Formula, Space group, Functional, Remark, Highest phonon wavenumber at q = 0 (without LO–TO splitting) [1/cm]
Mg5Rh6Si, Cmmm, SevenNet-0 (machine-learned potential), without LO-TO splitting, 347
Ag2HgGeSe3Te, Cm, MACE-MPA-0 (machine-learned potential), without LO-TO splitting, 218